RPBE predicts that diffusion of the interstitial Cu along the Σ11 (113)[1-10] symmetric tilt grain boundary in rock-salt TiN (remark: not checked against measurements) has a defect segregation energy with respect to bulk TiN (negative = bound) of -6.89 eV.